Calculations on [Hf(C<sub>2</sub>H<sub>5</sub>O<sub>2</sub>)(OH)<sub>3</sub>(H<sub>2</sub>O)](aq) (distorted octahedral, singlet, ligand bound by 1 alcohol O and 1 alcohol OH, protonated at coordinated alcohol O; ligand, in any protonation state: ethylene glycol) with B3LYP-D4/C-PCM with no outer waters yield a bond length from Hf to the ligand's alcohol O of 2.048 Å, a bond length from Hf to the ligand's alcohol OH of 2.353 Å, a shortest Hf–O(hydroxide) distance of 2.022 Å, a longest Hf–OH bond length of 2.034 Å and a Hf–O(water) bond distance of 2.364 Å.